According to PBE0-D3(BJ), the gas-phase reaction Hf(NHMe)(NMe2)3 → Hf(NMe2)3 + NHMe (remark: not checked against measurements) has a bond-breaking enthalpy at 298 K of 395.1 kJ mol⁻¹ and a ΔS of reaction at T = 298 K and p = 1 bar of 165 J/(mol K).

At the PBEsol ΔSCF on r2SCAN+rVV10 geometries level, a surface Ru atom (bonded to 6 Al and 4 Ru, and to C and S of the adsorbate; 0.2 Å above the adsorbate-free surface's top heavy atom) beside reacted thiophene (rearranged) on RuAl(110) (clean surface) (θ = 1.00 nm⁻²) (remark: its lab check passed, but had no case like this; its calibration, in a metal, may not carry over; other products may be lower) shows a Ru 3d5/2 binding energy (referenced to the Fermi level, calibrated to one measured line) of 279.28 eV.

At the r²SCAN level, an O atom (bonded to 2 In and 1 Ga; 3.85 Å from the defect) at interstitial H (charge -1; as a hydroxyl; nearest metals Ga at 2.5 Å, Ga at 2.7 Å, In at 2.8 Å, Ga at 3.2 Å and Zn at 3.2 Å) in am-InGaZnO₄ (remark: not checked against measurements; a learned potential made the glass; it may ionize in a larger cell; metals trap two of the electrons, and in HSE06 such forms are almost never as stable as charge +1; includes a lasting rearrangement of the glass; without the cell's charged background, about 0.2 eV higher per unit of positive charge; with the core hole its sign may differ) shows a ΔEB(O 1s, initial state) with respect to the pristine-film O average of -0.62 eV and an initial-state O 1s core-level binding energy shift relative to the same atom in the defect-free structure of 0.17 eV.

At the rev-vdW-DF2 level, the reaction SiCl* + H* → HCl* + Si* on Si-terminated C49-TiSi2(021) (axes a < c < b) (remark: not checked against measurements) shows a reaction energy for separately adsorbed reactants and products of 1.49 eV.

At the r2SCAN+rVV10 level, (3-dimethylaminopropyl)dimethylindium adsorbed on bare Cu(111) (intact molecule, surface coverage 1.14 nm^-2) (remark: partly dissociated, with a bond stretched by over 18%; at best metastable, as a reacted form is lower in r2SCAN+rVV10) shows an adsorbate net charge from Bader analysis of -0.17 e and a work function change upon adsorption of -0.87 eV.

At the LAK on r2SCAN geometries level, an O atom (bonded to 1 In and 2 Zn; to 1 In and 3 Zn without the defect; 3.06 Å from the defect) at an O vacancy holding two H (charge +2; as one H on metal and a hydroxyl; the missing O was bonded to 3 In and 1 Zn; nearest metals Zn at 2.1 Å, In at 2.1 Å, In at 2.2 Å, In at 2.7 Å and Zn at 2.8 Å) in amorphous In-Zn oxide (In:Zn = 1:3) (remark: such values missed their lab check; a learned potential made the glass) shows a ¹⁷O NMR quadrupolar coupling parameter C_Q of 4.34 MHz.

According to r2SCAN+rVV10, an N atom (in F4H3MoN2; bonded to H, N and Mo) of the adsorbed product of the step N-MoF5* + N2H4 → N-MoF4(NHNH2)* + HF (earlier: MoF6 binds at N-H and loses F as HF) on (0001) surface of β-Si₃N₄ with NH₂ and NH coverages of 6.0 and 6.0 nm⁻² (θ = 0.67 nm⁻²) (remark: the product may have lower forms) has a length of the N–H bond of 1.01 angstrom, a length of the N–N bond of 1.38 angstrom, a length of the N–Mo bond of 1.95 angstrom and a height relative to the topmost heavy atom of the surface before adsorption of 2.6 angstrom.

According to PBEsol ΔSCF on HSE06 geometries, an O atom (bonded to 2 Si at 1.65 Å with an angle of 150°; 3.8 Å from the defect's centre; 0.2 Å into the Si0.75Ge0.25 from the interface) at interstitial H (charge +1; 3.8 Å into the Si0.75Ge0.25 from the interface) in a stack of SiO₂ on strained Si₀.₇₅Ge₀.₂₅(001) lattice-matched in plane to Si (remark: atoms' shifts narrowly missed their lab check; one small model of the interface; the alloy is an ordered stand-in) has a XPS binding-energy shift of O 1s from the same atom's defect-free value of 0.35 eV, a contribution of initial-state effects to the oxygen 1s XPS shift compared with the same atom without the defect of 0.39 eV and an O 1s chemical shift due to final-state effects, relative to the same atom in the defect-free system of -0.04 eV.

At the ωB97M-V/SMD//B3LYP-D4 level, intermediate 2 of the aqueous SiH(SiH₃)₂-GeH₃ + HF reaction (Si-Ge bond breaking, cluster model of SiGe) (3 further explicit waters, etchant at 1 mol/L, associative path; at this point: with the bond broken and a new group on the center) shows a Wiberg bond index of the Si–Ge bond to the leaving group of 0.07, an IAO charge on the central Si atom of 0.68 e, a net atomic charge of the leaving Ge from IAO population analysis of -0.28 e and a Wiberg bond index of the newly formed Si–F bond of 0.54.

At the transition-state theory on rev-vdW-DF2//r2SCAN+rVV10 level, the reaction Ru(C6H6)(chd·H)* + H2 → RuH(C6H6)(chd·H)* + H* (with that H on an atom that held the fragment, and then RuC12H16 leaves to the gas) on amorphous SiO2 with 4.1 OH per nm², carrying the product of O-H* + Ru(C6H6)(chd) → O-Ru(C6H6)(chd·H)* (10 Pa gas pressure, 1.45 nm² cell) (remark: not checked against measurements; a lower path may exist; an upper limit; one patch of a glass that a learned potential made; the precursor's own reaction is doubtful; the reference surface relaxed to a lower form; the slab has a lower form; with estimated vibrations) shows a log10(r_net / s⁻¹) per site at 150 °C, competing reactions neglected of -5.5, a log10(r_net / s⁻¹) per site at 250 °C, competing reactions neglected of -3.7, a log10(r_net / s⁻¹) per site at 350 °C, competing reactions neglected of -2.5 and a log10(r_net / s⁻¹) per site at 450 °C, competing reactions neglected of -1.6.

According to r²SCAN, wurtzite-type AlN with magnesium substituted on 25% and tantalum on 12.5% of the cation sites ((0001)-oriented film at -1% biaxial strain, single Al₃₀Mg₁₂Ta₆N₄₈ special quasirandom structure, monodomain) (remark: the same calculation in r2SCAN+rVV10 missed its lab check) has an effective piezoelectric coefficient d33,f of a clamped film along the film normal of 6.39 pm/V.

At the transition-state theory on r2SCAN+rVV10 level, the reaction MoCp2H2 → C10H11Mo* + H* (by C-H scission; MoCp2H2 = bis(cyclopentadienyl)dihydridomolybdenum) at a full inhibitor layer of acetylacetone (enol) (bound by Hacac → C5H7O2* + ½ H2; 3.3 per nm²) on clean Mo(110) surface (10 Pa gas pressure, 1.54 nm² cell) (remark: not checked against measurements; a higher saddle may lie on the way; a product has no bond to the surface, and might desorb; with estimated vibrations) shows a base-10 logarithm of the reverse rate coefficient in s⁻¹ at 250 °C of -5.1.

According to harmonic transition-state theory on rev-vdW-DF2, the elementary step Ti(C₂H₅)Br₃* + * → Ti(C₂H₄)Br₃* + H* on Al₃Ti(110) with Al termination (remark: this method missed its lab check on barriers) has a log10 k_fwd (s⁻¹) at 200 °C of -1.3, a log10 k_fwd (s⁻¹) at 300 °C of 1.1, a log10 k_fwd (s⁻¹) at 400 °C of 2.8 and a base-10 logarithm of the per-site reverse rate constant in s⁻¹ at 300 °C and unit coverages of 3.6.

According to rev-vdW-DF2, N2 adsorbed on Si-terminated ZrSi2(021) (axes c < a < b) (remark: this method missed its lab check on binding energies) has a harmonic Gibbs free energy of adsorption at 10 Pa and 200 °C of 0.72 eV, a harmonic Gibbs free energy of adsorption at 10 Pa and 300 °C of 0.93 eV and a harmonic Gibbs free energy of adsorption at 10 Pa and 400 °C of 1.15 eV.

At the one-shot HSE06 on r2SCAN+rVV10 orbitals and geometries level, a free-standing (111) film of 5 cation layers cut from polar orthorhombic (Pca21) Hf0.5Zr0.5O2 (polar axis c, Hf and Zr in alternate planes, with 2 H2O taken up on each face per 45 Å² cell) (remark: not checked against measurements; sensitive to the arrangement of H) shows an ionization energy shift with respect to the bare film (referenced to the bulk band edge, average of both faces) of -0.11 eV.

According to RPBE + harmonic transition-state theory on rescaled r2SCAN geometries and vibrations, P interstitial migration in CuAl₂ in I4/mcm (direction of minimum diffusivity, lying in the (001) plane) (remark: not checked against measurements; most of the impurity would be trapped at vacancies, so a measured diffusivity would be lower) has a log10 diffusivity (m²/s, T = 100 °C) of -22.8, a log10 diffusivity (m²/s, T = 400 °C) of -15.2, a log10 diffusivity (m²/s, T = 800 °C) of -11.8, an apparent activation energy of the diffusion coefficient at 400 °C of 1.25 eV and a common logarithm of the diffusion frequency factor D₀ in m²/s at 400 °C of -5.9.